## silicon-rich hydrogenated amorphous silicon nitride (SiN:H) with 13% H (modelled as Si52N56H16), reaction Si-Si + HF → Si-F + H-Si of one molecule with one Si-Si bond, at one 2.34 Å bond picked as typical, with the attacked Si bonded to 3 N and 1 Si, and the leaving Si to 3 N and 1 Si at angles of 94°, 101° and 129° to the bond
PBE0-D3(BJ) on r2SCAN+rVV10 geometries results
remark: not checked against measurements; the glass is a bond-switching model
pre-reaction complex (PRC) formation energy from the free gas molecule and the empty glass host: -0.25 eV